compound & theory & remark & result \\
\hline
monoclinic strontium dialuminate (001)/cubic SiC2N4(110) interface & r2SCAN+rVV10 & - & minimum interfacial distance 1.62 Å \\
orthorhombic dimolybdenum carbide (101)/trigonal lithium hexafluorozirconate (10-11) interface & r2SCAN+rVV10 & this method failed a lab check: work of separation & work of separation 0.593 J m⁻² \\
Co2Si on GaP(001) & r2SCAN with HSE06 band edges & this method failed a lab check: a barrier's change between two contacts on one III–V crystal; this method failed a lab check: a barrier's change between two nitrides or other such compounds on Si or Ge & barrier height ΦBn 1.36 eV; barrier height ΦBp 0.869 eV \\
Si0.03125Ge0.96875/Si0.25Ge0.75 on Si0.5Ge0.5(001) & HSE06 + spin-orbit coupling & - & conduction band offset Ec(Si0.25Ge0.75) − Ec(Si0.03125Ge0.96875) -0.0948 eV; valence band offset Ev(Si0.03125Ge0.96875) − Ev(Si0.25Ge0.75) 0.224 eV; calculated band gap Eg of Si0.03125Ge0.96875 0.719 eV; calculated band gap Eg of Si0.25Ge0.75 0.848 eV \\